* rhombohedral CuTa in R-3m: GGA-PBE density 12.92 g/cm³, mean distance to the nearest neighbour 2.799 Å, lattice constant a 2.799 Å, lattice constant c 13.89 Å, shortest distance from Cu to another atom 2.799 Å